Task: estimate the r²SCAN result for cleavage through a sheet of Ca on Rh sites in the (111) plane of metallic rhodium [No. 225] (4.0 Ca per nm² or 1 per 4 primitive cells of the plane, neutral cell, cut between atomic planes 2.19 Å apart) (remark: r2SCAN probably overstates the clean faces' magnetism).
Answer: normal traction T_n at rigid opening δ = 0.25 Å 23.8 GPa, normal traction T_n at rigid opening δ = 0.45 Å 28.6 GPa, normal traction T_n at rigid opening δ = 0.5 Å 28.7 GPa, normal traction T_n at rigid opening δ = 0.65 Å 27.7 GPa, normal traction T_n at rigid opening δ = 0.9 Å 23.4 GPa and normal traction T_n at rigid opening δ = 1.4 Å 14.0 GPa

Task: estimate the r²SCAN result for cleavage through a sheet of In on Cu sites in the (111) plane of Cu [Fm-3m] (18.09 In per nm² or 1 per primitive cell of the plane, neutral cell, cut between atomic planes 2.06 Å apart).
Answer: normal traction T_n at rigid opening δ = 0.25 Å 6.77 GPa, normal traction T_n at rigid opening δ = 0.38 Å 7.33 GPa, normal traction T_n at rigid opening δ = 0.45 Å 7.21 GPa, normal traction T_n at rigid opening δ = 0.65 Å 6.33 GPa, normal traction T_n at rigid opening δ = 0.9 Å 5.14 GPa and normal traction T_n at rigid opening δ = 1.4 Å 3.76 GPa

Task: estimate the r²SCAN result for cleavage through a sheet of Cd on Mo sites in the (100) plane of molybdenum [No. 229] (2.52 Cd per nm² or 1 per 4 primitive cells of the plane, neutral cell, cut between atomic planes 1.58 Å apart) (remark: r2SCAN probably overstates the clean faces' magnetism).
Answer: normal traction T_n at rigid opening δ = 0.25 Å 25.9 GPa, normal traction T_n at rigid opening δ = 0.45 Å 34.8 GPa, normal traction T_n at rigid opening δ = 0.65 Å 36.8 GPa, normal traction T_n at rigid opening δ = 0.9 Å 34.0 GPa, normal traction T_n at rigid opening δ = 1.4 Å 23.9 GPa and normal traction T_n at rigid opening δ = 2.2 Å 10.7 GPa

Q: What does r²SCAN give for cleavage on the (101) plane of ZrAl3 [I4/mmm] (D023 structure, cut between atomic planes 0.49 Å apart, with Al outermost on both sides)?
A: The normal traction T_n at rigid opening δ = 0.15 Å is 11.4 GPa, the normal traction T_n at rigid opening δ = 0.3 Å is 18.9 GPa, the normal traction T_n at rigid opening δ = 0.45 Å is 23.1 GPa, the normal traction T_n at rigid opening δ = 0.6 Å is 24.9 GPa, the normal traction T_n at rigid opening δ = 0.67 Å is 25.1 GPa and the normal traction T_n at rigid opening δ = 0.8 Å is 24.5 GPa.